formula & symmetry & theory & remark & result & expt. \\
\hline
Na2AgSbI6 & R3 & r2SCAN meta-GGA & - & magnetic moment per atom 0.00 μB per atom & - \\
Ag2InGaS4 & I-4 & r²SCAN+rVV10 & - & mean atomic volume 22.7 Å^3/atom & - \\
Li2CoSnO4 & P2/m & r²SCAN+U & - & density 5.34 g/cm3; energy relative to the most stable decomposition products 17 meV/atom & - \\
K2V2Br5F & P2_1 & r2SCAN meta-GGA & - & maximum on-site magnetic moment 2.18 Bohr magnetons; Js 0.00 T; energy by which FM order is favored over the best competing order -102 meV per magnetic atom & - \\
SrIr2Be2 & I4/mmm & DFT (PBE) & - & magnetic moment per atom 0.00 μB per atom & - \\
RbLuHfO4 & P2_1/m & HSE06 hybrid DFT & - & calculated energy gap 5.33 eV & - \\
NaLiMn2O6 & C2/c & r²SCAN+U & the magnetic order is undecided & magnetic moment per atom 0.40 μB per atom & - \\
α-GeSe & Pnma & rev-vdW-DF2 & - & density 5.36 g/cm3; energy relative to the most stable decomposition products 9 meV/atom & density = 5.6 g/cm³ (orthorhombic, 298 K) \\
PdNpTe & P63/mmc & DFT (PBE) & - & maximum on-site magnetic moment 4.17 Bohr magnetons; Js 0.81 T; absolute spin polarisation at the Fermi level 56 %; energy by which FM order is favored over the best competing order 24.9 meV per magnetic atom & - \\
KNiFeF6 & P4mm & r²SCAN+U & - & mean atomic volume 13.8 Å^3/atom & - \\
LiYZnAs2 & P3m1 & HSE06 hybrid DFT & - & calculated min. direct gap 1.66 eV & - \\
MnAs2 & Pnnm & r2SCAN meta-GGA & - & maximum on-site magnetic moment 3.26 Bohr magnetons; Js 0.00 T; absolute spin polarisation at the Fermi level 0.0 %; energy by which FM order is favored over the best competing order -34 meV per magnetic atom & - \\
Bi3Ni2TaO9 & P2_12_12_1 & r²SCAN+U & - & mean atomic volume 12.7 Å^3/atom & - \\
SrCo3O6 & C2/m & r²SCAN+U & - & maximum on-site magnetic moment 1.04 Bohr magnetons; Js 0.00 T; energy by which FM order is favored over the best competing order -4 meV per magnetic atom & - \\
LiCa2P & P63/mmc & r²SCAN+rVV10 & - & magnetic moment per atom 0.00 μB per atom & - \\
Cs5GdS4 & P21212 & DFT (PBE) & - & mean atomic volume 45.6 Å^3/atom & - \\
Ba2Pt3O4Cl2 & I4/mmm & DFT (PBE) & - & magnetic moment per atom 0.00 μB per atom & - \\
Rb2LiAgCl4 & I-42d & r2SCAN meta-GGA & - & magnetic moment per atom 0.00 μB per atom & - \\
Co3Mn4O8 & R-3m & r²SCAN+U & - & maximum on-site magnetic moment 4.23 Bohr magnetons; Js 0.65 T; energy by which FM order is favored over the best competing order -55 meV per magnetic atom & - \\
V2F7 & P2_1/c & r²SCAN+U+rVV10 & - & mean atomic volume 13.0 Å^3/atom & - \\
CsKSn2I6 & R3 & r²SCAN+rVV10 & - & magnetic moment per atom 0.00 μB per atom & - \\
NpSe2 & Immm & r²SCAN+rVV10 & - & density 8.68 g/cm3; crystal binding energy relative to isolated atoms 5.07 eV/atom; DOS(EF) 0.67 per eV per atom & - \\
BiCdSe2Cl & Pnma & r²SCAN+D3 & - & magnetic moment per atom 0.00 μB per atom & - \\
PbF4 & C2/c & DFT (PBE) & - & density 3.77 g/cm3; energy relative to the most stable decomposition products 22 meV/atom; crystal binding energy relative to isolated atoms 3.32 eV/atom & PbF4 (I4/mmm): density = 6.7 g/cm³, cohesive energy = 3.02 eV per atom (heats of formation) \\
CuAuIn2Te4 & P-42_1m & r²SCAN+rVV10 & - & formation energy from the elements -0.29 eV/atom & - \\
ZnPtTe2 & P4_2/mmc & r²SCAN+rVV10 & - & formation energy from the elements -0.31 eV/atom & - \\
Er3NiPd2Sn3 & P-62m & DFT (PBE) & - & formation energy from the elements -0.86 eV/atom & - \\
Mo3Zn5Al4 & I4/mmm & r2SCAN meta-GGA & - & mean atomic volume 14.3 Å^3/atom & - \\
Pr2MgGe2 & P4/mbm & DFT (PBE) & 4f moments left out & magnetic moment per atom 0.00 μB per atom & - \\
MgMnGe & F-43m & r2SCAN meta-GGA & - & density 4.25 g/cm3; energy relative to the most stable decomposition products 105 meV/atom; crystal binding energy relative to isolated atoms 3.14 eV/atom & - \\
Cu2Te3 & Immm & r2SCAN meta-GGA & - & calculated energy gap 0.00 eV & - \\
MnFe3F12 & C2/c & r²SCAN+U & - & mean atomic volume 12.6 Å^3/atom & - \\